Computed values

We ran PET-OMat-S (machine-learned potential) on CdAuYMg (F-43m) and found that its longitudinal speed of sound in a polycrystal is 3.409 km/s, its transverse speed of sound in a polycrystal is 1.567 km/s and its elastic Debye temperature is 188.1 K.

We ran PET-MAD-S 1.6 (machine-learned potential) on C15 Pd2Sr (using the CaPd2 cell parameters) and found that its longitudinal speed of sound in a polycrystal is 4.376 km/s, its transverse speed of sound in a polycrystal is 2.120 km/s and its elastic Debye temperature is 266.0 K.